{"compound": "an O vacancy near the interface of amorphous ZrO2 on amorphous Al2O3", "system": "1.9 Å into the amorphous Al2O3 from interface 1", "method": "TASK", "remark": "one site in one model; one charge is only metastable; includes a wider rearrangement of the stack; a lower structure may be missing; the same calculation in HSE06 missed its lab check", "transition level above valence band of amorphous ZrO2 (+2/+1) [eV]": 4.74}
{"compound": "V_O + 2 H near the a-ZrO2/a-SiO2 interface", "system": "depth in a-ZrO2 = 1.2 Å, relative to interface 1", "method": "HSE06 hybrid DFT", "remark": "one site in one model; this method missed its lab check", "transition level above valence band of amorphous ZrO2 (+2/0) [eV]": 3.45}